{"compound": "a shorted capacitor of polar (Pca21) Hf0.5Zr0.5O2 (001) between W(110) electrodes", "system": "8 cation planes thick, ordered alloy, bcc W strained to fit the film, abrupt single-domain model, polarization counted from cubic fluorite, with 1/2 O added and 1/2 H added for each outermost cation at its top interface, polarized away from the top interface", "method": "RPBE on r2SCAN+rVV10 geometries", "remark": "not checked against measurements; includes any change in the interface's reconstruction", "energy change from the stoichiometric interface (relative to O2 and H2 at 0 K, uncorrected) [eV per OH added]": -3.64}